First-principles data

Y8As3PTe4 (space group R-3m) | r2SCAN+rVV10 | V/N: 26.4 Å³/atom